{"compound": "SnRu2La5", "space_group": "Fmmm", "system": "Zr on the La site (ZrLa) (4-fold site), 1 out of 20", "method": "optB88-vdW", "density of states N(E) averaged over approximately EF ± 0.4 eV [states/eV per atom]": 0.905}
{"compound": "Ru2BaGe2", "space_group": "Fddd", "method": "DFT-PBEsol", "density of states N(E) averaged over approximately EF ± 0.4 eV [states/eV per atom]": 0.352}
{"compound": "TaZn7", "space_group": "Fm-3m", "method": "DFT-HSE06", "density of states N(E) averaged over approximately EF ± 0.4 eV [states/eV per atom]": 0.243}
{"compound": "Pd20Te7", "space_group": "R-3", "system": "Co substituting for Pd (site 1 of 4), 1 in 20", "method": "DFT-r2SCAN", "density of states N(E) averaged over approximately EF ± 0.4 eV [states/eV per atom]": 0.430, "degree of spin polarisation around EF [%]": -3.10, "net spin magnetic moment per cell [μ_B]": 2.033, "largest atomic spin magnetic moment [μ_B]": 1.965}
{"compound": "ScRu3Sn2", "space_group": "P-3m1", "method": "DFT-HSE06", "remark": "doubtful", "density of states N(E) averaged over approximately EF ± 0.4 eV [states/eV per atom]": 0.285}
{"compound": "AgY3Mg2", "space_group": "P4/mmm", "system": "neutral Mg vacancy (VMg), supercell size: 24 atoms", "method": "DFT-PBEsol", "density of states N(E) averaged over approximately EF ± 0.4 eV [states/eV per atom]": 1.060}
{"compound": "Cu3AgPt", "space_group": "I4mm", "system": "neutral Pt vacancy (VPt), supercell size: 45 atoms", "method": "r2SCAN+D3(BJ)", "density of states N(E) averaged over approximately EF ± 0.4 eV [states/eV per atom]": 0.336}
{"compound": "SnPdZr", "space_group": "P63/mmc", "method": "BEEF-vdW", "density of states N(E) averaged over approximately EF ± 0.4 eV [states/eV per atom]": 0.661}
{"compound": "Mo5W3", "space_group": "P4mm", "system": "Fe on the Mo site (FeMo) (site 2 of 4), 1 out of 20", "method": "DFT-r2SCAN", "density of states N(E) averaged over approximately EF ± 0.4 eV [states/eV per atom]": 0.525, "degree of spin polarisation around EF [%]": 2.05, "net spin magnetic moment per cell [μ_B]": 3.131, "largest atomic spin magnetic moment [μ_B]": 2.912}
{"compound": "Ga6Fe6Mn", "space_group": "Immm", "method": "DFT-r2SCAN", "density of states N(E) averaged over approximately EF ± 0.4 eV [states/eV per atom]": 0.409, "degree of spin polarisation around EF [%]": -14.43, "largest atomic spin magnetic moment [μ_B]": 3.945}
{"compound": "Pt7ZnSc4", "space_group": "C2", "system": "far configuration", "method": "OFR2", "density of states N(E) averaged over approximately EF ± 0.4 eV [states/eV per atom]": 0.336}
{"compound": "MoNbN2", "space_group": "Pmma", "system": "neutral N vacancy (VN) (next to 2 Mo and 4 Nb), supercell size: 32 atoms", "method": "DFT-r2SCAN", "density of states N(E) averaged over approximately EF ± 0.4 eV [states/eV per atom]": 0.415}
{"compound": "orthorhombic NiMnGe", "method": "r2SCAN+rVV10", "density of states N(E) averaged over approximately EF ± 0.4 eV [states/eV per atom]": 0.435, "degree of spin polarisation around EF [%]": -15.12, "largest atomic spin magnetic moment [μ_B]": 3.596}
{"compound": "Al8C3N4", "space_group": "R-3m", "system": "H substituting for N (site 2 of 2), 1 in 12", "method": "r2SCAN+D4", "density of states N(E) averaged over approximately EF ± 0.4 eV [states/eV per atom]": 0.088}
{"compound": "SnAg6Sb", "space_group": "P-6m2", "method": "DFT-r2SCAN", "density of states N(E) averaged over approximately EF ± 0.4 eV [states/eV per atom]": 0.259}
{"compound": "PtSr3", "space_group": "R-3c", "method": "SG4", "density of states N(E) averaged over approximately EF ± 0.4 eV [states/eV per atom]": 0.681}
{"compound": "Pd6Ca2As3", "space_group": "P31m", "method": "BEEF-vdW", "density of states N(E) averaged over approximately EF ± 0.4 eV [states/eV per atom]": 0.368}
{"compound": "AlTa2C MAX phase", "space_group": "P63/mmc", "method": "N12", "density of states N(E) averaged over approximately EF ± 0.4 eV [states/eV per atom]": 0.312}
{"compound": "Al7La3Mg2", "space_group": "R-3m", "system": "Zn on the Al site (ZnAl) (7-fold site), 1 out of 28", "method": "DFT-r2SCAN", "density of states N(E) averaged over approximately EF ± 0.4 eV [states/eV per atom]": 0.394}
{"compound": "Ni5Ir3", "space_group": "Cmmm", "system": "neutral Ir vacancy (VIr) (next to 2 Ir and 10 Ni), supercell size: 32 atoms", "method": "HSE12", "density of states N(E) averaged over approximately EF ± 0.4 eV [states/eV per atom]": 0.689}
{"compound": "AuGeAs2", "space_group": "I-42d", "system": "neutral Au vacancy (VAu), supercell size: 32 atoms", "method": "BLYP", "density of states N(E) averaged over approximately EF ± 0.4 eV [states/eV per atom]": 0.459}
{"compound": "Rh2Ru", "space_group": "P-3m1", "method": "MGGAC", "density of states N(E) averaged over approximately EF ± 0.4 eV [states/eV per atom]": 1.103}
{"compound": "BaAu4Bi", "space_group": "F-43m", "system": "Ga substituting for Au, 1 in 16", "method": "DFT-HSE06", "density of states N(E) averaged over approximately EF ± 0.4 eV [states/eV per atom]": 0.222}
{"compound": "Ti2FeIr2PdAl2", "space_group": "P-4m2", "method": "DFT-PBEsol", "density of states N(E) averaged over approximately EF ± 0.4 eV [states/eV per atom]": 0.536, "degree of spin polarisation around EF [%]": 19.15, "largest atomic spin magnetic moment [μ_B]": 0.687}
{"compound": "palladium ditelluride", "space_group": "Pnma", "method": "DFT-PBEsol", "density of states N(E) averaged over approximately EF ± 0.4 eV [states/eV per atom]": 0.453}
{"compound": "ζ′-SnAu5", "system": "Bi on the Sn site (BiSn), 1 out of 4", "method": "r2SCAN+rVV10", "density of states N(E) averaged over approximately EF ± 0.4 eV [states/eV per atom]": 0.279}
{"compound": "Co2AlSi2", "space_group": "P-3m1", "system": "Ir substituting for Co, 1 in 18", "method": "HLE17", "density of states N(E) averaged over approximately EF ± 0.4 eV [states/eV per atom]": 0.322}
{"compound": "SnPt6Zr", "space_group": "P4/mmm", "method": "AM05", "density of states N(E) averaged over approximately EF ± 0.4 eV [states/eV per atom]": 0.322}
{"compound": "Cu4AuEr", "space_group": "F-43m", "system": "Zn on the Cu site (ZnCu), doped with 25% zinc", "method": "DFT-HSE06", "remark": "doubtful: the cells may be in different spin or electronic states, so their differences needn't come from the stated change", "density of states N(E) averaged over approximately EF ± 0.4 eV [states/eV per atom]": 0.331, "degree of spin polarisation around EF [%]": -2.23, "net spin magnetic moment per cell [μ_B]": 3.026, "largest atomic spin magnetic moment [μ_B]": 3.022}
{"compound": "A15 V3Ge", "system": "Re on the vanadium site (Re_V), 1 out of 24", "method": "HISS", "density of states N(E) averaged over approximately EF ± 0.4 eV [states/eV per atom]": 0.664}
{"compound": "CoYSb2", "space_group": "P4/nmm", "system": "neutral interstitial H atom (H_i), supercell size: 32 atoms", "method": "DFT-r2SCAN", "density of states N(E) averaged over approximately EF ± 0.4 eV [states/eV per atom]": 0.465, "degree of spin polarisation around EF [%]": -13.62, "net spin magnetic moment per cell [μ_B]": 8.357, "largest atomic spin magnetic moment [μ_B]": 1.194}
{"compound": "Mg7InSn2", "space_group": "I4/mmm", "system": "Bi substituting for Sn, 25% Bi", "method": "DFT-r2SCAN", "density of states N(E) averaged over approximately EF ± 0.4 eV [states/eV per atom]": 0.271}